## La4Ag3Ga (P4/mmm, No. 123)
r2SCAN meta-GGA results
average QTAIM atomic volume of La: 25.0 Å^3
average QTAIM atomic volume of Ag: 30.3 Å^3
average QTAIM atomic volume of Ga: 29.4 Å^3

## Y2Pt6Ge (P-3m1, No. 164)
r2SCAN meta-GGA results
average QTAIM atomic volume of Y: 13.8 Å^3
average QTAIM atomic volume of Pt: 20.3 Å^3
average QTAIM atomic volume of Ge: 12.0 Å^3

## body-centered cubic radium
r2SCAN meta-GGA results
average QTAIM atomic volume of Ra: 72.7 Å^3

## Rb2CuI2Cl2 (Cmce, No. 64)
r2SCAN+U+rVV10 results
average QTAIM atomic volume of Rb: 27.5 Å^3
average QTAIM atomic volume of Cu: 12.5 Å^3
average QTAIM atomic volume of I: 53.2 Å^3
average QTAIM atomic volume of Cl: 27.7 Å^3

## PdTeSe4 (C2/m, No. 12)
r2SCAN+rVV10 results
average QTAIM atomic volume of Pd: 18.5 Å^3
average QTAIM atomic volume of Te: 29.7 Å^3
average QTAIM atomic volume of Se: 25.3 Å^3

## Ti2VMo6 (C2/m, No. 12)
r2SCAN meta-GGA results
average QTAIM atomic volume of Ti: 10.3 Å^3
average QTAIM atomic volume of V: 12.0 Å^3
average QTAIM atomic volume of Mo: 17.6 Å^3

## Sr3Al2Ge3 (Cmcm, No. 63)
r2SCAN meta-GGA results
average QTAIM atomic volume of Sr: 21.2 Å^3
average QTAIM atomic volume of Al: 13.4 Å^3
average QTAIM atomic volume of Ge: 38.7 Å^3

## CrP2F (Cmcm, No. 63)
r2SCAN meta-GGA results
average QTAIM atomic volume of Cr: 12.6 Å^3
average QTAIM atomic volume of P: 18.9 Å^3
average QTAIM atomic volume of F: 12.7 Å^3

## BeH2Br2 (C2/c)
r2SCAN+rVV10 results
average QTAIM atomic volume of Be: 2.2 Å^3
average QTAIM atomic volume of H: 9.4 Å^3
average QTAIM atomic volume of Br: 35.6 Å^3

## C13H9AuCl3N (P-1)
r2SCAN+rVV10 results
average QTAIM atomic volume of N: 11.6 Å^3
average QTAIM atomic volume of H: 6.4 Å^3
average QTAIM atomic volume of Au: 19.2 Å^3
average QTAIM atomic volume of C: 10.6 Å^3
average QTAIM atomic volume of Cl: 30.5 Å^3

## NaInS2 (R-3m, No. 166)
r2SCAN meta-GGA results
average QTAIM atomic volume of Na: 9.3 Å^3
average QTAIM atomic volume of In: 15.0 Å^3
average QTAIM atomic volume of S: 29.8 Å^3

## Sr4Mg (I4/m, No. 87)
r2SCAN meta-GGA results
average QTAIM atomic volume of Sr: 42.5 Å^3
average QTAIM atomic volume of Mg: 75.2 Å^3

## Zr4RhSi (I422)
r2SCAN meta-GGA results
average QTAIM atomic volume of Zr: 18.2 Å^3
average QTAIM atomic volume of Rh: 22.6 Å^3
average QTAIM atomic volume of Si: 21.4 Å^3

## ScZrCo2 (P4/mmm, No. 123)
r2SCAN meta-GGA results
average QTAIM atomic volume of Sc: 10.7 Å^3
average QTAIM atomic volume of Zr: 14.5 Å^3
average QTAIM atomic volume of Co: 19.4 Å^3

## Ni4Zn (R-3m, No. 166)
r2SCAN meta-GGA results
average QTAIM atomic volume of Ni: 11.0 Å^3
average QTAIM atomic volume of Zn: 11.0 Å^3

## V2CoRh (P4/mmm, No. 123)
r2SCAN meta-GGA results
average QTAIM atomic volume of V: 10.0 Å^3
average QTAIM atomic volume of Co: 13.0 Å^3
average QTAIM atomic volume of Rh: 17.4 Å^3

## Sr2CaNi9 (R-3m)
r2SCAN meta-GGA results
average QTAIM atomic volume of Sr: 16.4 Å^3
average QTAIM atomic volume of Ca: 12.5 Å^3
average QTAIM atomic volume of Ni: 15.0 Å^3

## Li2In (Cmcm, No. 63)
r2SCAN meta-GGA results
average QTAIM atomic volume of Li: 4.1 Å^3
average QTAIM atomic volume of In: 47.6 Å^3

## Pd2In2Al (P-3m1, No. 164)
r2SCAN meta-GGA results
average QTAIM atomic volume of Pd: 21.6 Å^3
average QTAIM atomic volume of In: 19.9 Å^3
average QTAIM atomic volume of Al: 9.3 Å^3

## K5PaSe5 (C2/m, No. 12)
r2SCAN+rVV10 results
average QTAIM atomic volume of K: 22.3 Å^3
average QTAIM atomic volume of Pa: 21.1 Å^3
average QTAIM atomic volume of Se: 43.6 Å^3

## Li3ScBr4Cl2 (C2, No. 5)
r2SCAN meta-GGA results
average QTAIM atomic volume of Li: 3.9 Å^3
average QTAIM atomic volume of Sc: 10.0 Å^3
average QTAIM atomic volume of Br: 37.7 Å^3
average QTAIM atomic volume of Cl: 32.3 Å^3

## Ca2MgIr3Ga4 (P-4m2, No. 115)
r2SCAN meta-GGA results
average QTAIM atomic volume of Ca: 13.4 Å^3
average QTAIM atomic volume of Mg: 6.2 Å^3
average QTAIM atomic volume of Ir: 28.1 Å^3
average QTAIM atomic volume of Ga: 17.3 Å^3

## Tl2SrMnCl6 (R-3, No. 148)
r2SCAN+U+rVV10 results
average QTAIM atomic volume of Tl: 33.0 Å^3
average QTAIM atomic volume of Sr: 18.4 Å^3
average QTAIM atomic volume of Mn: 11.1 Å^3
average QTAIM atomic volume of Cl: 31.6 Å^3

## HfNiCu (I4mm, No. 107)
r2SCAN meta-GGA results
average QTAIM atomic volume of Hf: 13.2 Å^3
average QTAIM atomic volume of Ni: 15.1 Å^3
average QTAIM atomic volume of Cu: 14.7 Å^3